Simulation summary

## NbNi2Zn3 (space group P4/mmm), (110) surface, 8.1 Å film
DFT (PBEsol) results
computed bandgap energy: 0.00 eV

## MgNi2Al (space group P4/mmm)
DFT (PBEsol) results
mean atomic volume: 12.7 Å3/atom

## La3Al2I2 (space group P-1), neutral Al vacancy (9-fold site), 28-atom cell
DFT (PBEsol) results
near-Fermi-level density of states (DOS, window half-width ≈ 0.4 eV): 0.768 states/eV per atom

## CaH2O2-II, neutral O vacancy defect (5-fold site), 40-atom cell, from the pure elements
DFT-LDA results
remark: doubtful: it includes the strain energy of another functional's geometry
formation energy E_f: 4.75 eV

## MoO2, (111) film, about 8 Å thick, with Se for the outermost O
hybrid DFT (HSE06) results
remark: doubtful: the run may have ended in a false, metastable or unconverged electronic or spin state
E_vac − E_CBM: 4.78 eV

## tetragonal Al2Ga4P3As3 (space group #115)
hybrid DFT (HSE06) results
computed widest gap in the density of states around EF: 1.899 eV
computed highest occupied to lowest unoccupied eigenvalue gap: 1.899 eV

## Pd2ZnSi2 (space group C2/m)
PET-OMAD-S (machine-learned potential) results
VRH shear modulus G: 43.83 GPa
Young's modulus E in the Hill approximation: 118.4 GPa
VRH Poisson's ratio: 0.350
longitudinal acoustic velocity (polycrystalline average): 5.191 km/s
polycrystalline transverse sound velocity: 2.491 km/s
Debye temperature derived from elastic moduli: 332.9 K

## trigonal GaZnAg (space group #156), Ge incorporated on the Ga sublattice, 1 in 9
TM results
remark: doubtful: it includes the strain energy of another functional's geometry
substitution energy: 0.39 eV

## Cs2RhF4Cl2 (space group I4/mmm)
SevenNet-l3i5 (machine-learned potential) results
formation enthalpy: -1.93 eV per atom

## orthorhombic Ag2CaGeS4 (space group #23), (100) surface plane, 13.5 Å film
DFT (r2SCAN) results
mean distance to the closest neighbouring atom: 2.395 Å
slab thickness between the outermost nuclei: 13.35 Å
minimum nearest-neighbour distance: 2.219 Å

## Cu8Sb (space group I4/mmm), (100) surface, 7.8 Å film
hybrid DFT (HSE06) results
computed bandgap energy: 0.00 eV

## orthorhombic SnHfGeSiO8 (space group #44)
DFT-LDA results
remark: doubtful: it includes the strain energy of another functional's geometry
E_mix (ref. HfSn2SiO8 and HfGe2SiO8, both Immm): 6.067 meV/atom